Simulation summary

compound  symmetry  system  theory  remark  result
AlSCl  P21/m  Hg substituting for Al, 1 in 8  B3LYP  -  calculated widest gap near the Fermi level 3.079 eV; calculated gap between filled and empty levels 1.281 eV; net spin moment of the cell 1 μB; largest spin moment on one atom 0.461 μB
tetragonal KYTe4  P4/nbm  -  PET-OMat-S (machine-learned potential)  -  formation energy -0.95 eV per atom
K2ICl  P4/mmm  -  MS2  doubtful: it includes the strain energy of another functional's geometry  energy of mixing from KCl and KI in the Fm-3m structure 54.71 meV/atom
Ge3Si5  I-42m  As substituting for Ge (site 1 of 2), 1 in 24  r²SCAN  -  lattice constant a 5.526 Å; lattice constant c 10.99 Å; mean distance from the doped site to its 4 nearest neighbours 2.440 Å; change in volume per atom -0.163 %